PET-MAD-S 1.6 (machine-learned potential) gives a neutral Sc-on-Ta antisite defect (ScTa) in CInScTa [P63mc] (in-plane strain: +0.8% biaxial, plane: (0001), cell size: 32 atoms, μi = μi(pure element)) a defect formation energy of -0.34 eV.
DFT (r2SCAN) predicts that a neutral vacancy on the Pb sublattice (VPb) in galena (PbS) [Fm-3m] (32-atom supercell, S-rich conditions) (remark: doubtful: it includes the strain energy of another functional's geometry) has a defect formation energy of 1.32 eV.
PET-OMat-S (machine-learned potential) gives a neutral Mo-on-Se antisite (site 5 of 7) in W3MoSe7Te [P3m1] (36-atom cell, from the pure elements) (remark: doubtful: it includes the strain energy of another functional's geometry) a defect formation energy of 4.49 eV.
DFT (PBEsol) predicts that a neutral vacancy on the Si sublattice (VSi) in ε-FeSi-type NiSi (32-atom supercell, Si-rich conditions) has a defect formation energy of -0.29 eV.
revTPSS predicts that a neutral vacancy on the Ga sublattice (VGa) (site 3 of 3) in AlGa3O6 [Cm] (30-atom host supercell, chemical potentials taken from the elemental phases) (remark: doubtful: it includes the strain energy of another functional's geometry) has a defect formation energy of 9.13 eV.
DFT (PBEsol) gives a neutral vacancy on the As sublattice (VAs) (site 1 of 6) in Al5As6Ga [P3m1] (36-atom host supercell, chemical potentials taken from the elemental phases) a defect formation energy of 3.77 eV.
DFT (PBE) gives a neutral Mn vacancy in L12 MnNi3 [Pm-3m] (32-atom cell, Ni-rich) a defect formation energy of 1.75 eV.
DFT (LDA) gives a neutral Sb-on-As antisite (site 2 of 4) in Ga7PAs4Sb2 [Cm] (42-atom cell, from the pure elements) (remark: doubtful: it includes the strain energy of another functional's geometry) a defect formation energy of 0.30 eV.
DFT (PBEsol) predicts that a neutral vacancy on the N sublattice (VN) (next to 4 Ge) in Ge5N8Si [R-3m] (28-atom host supercell, chemical potentials taken from the elemental phases) has a defect formation energy of 2.74 eV.
DFT (PBEsol) gives a neutral In-on-Sb antisite defect (InSb) in In2PSb [P-4m2] (32-atom host supercell, chemical potentials taken from the elemental phases) a defect formation energy of 1.41 eV.
vdW-DF predicts that a neutral P vacancy in Al4AsSb2P [Pm] (32-atom cell, from the pure elements) (remark: doubtful: it includes the strain energy of another functional's geometry) has a defect formation energy of 3.46 eV.
PET-OMat-S (machine-learned potential) predicts that a neutral C interstitial in rock-salt TiN [Fm-3m] (32-atom cell, Ti-rich) has a defect formation energy of 5.47 eV.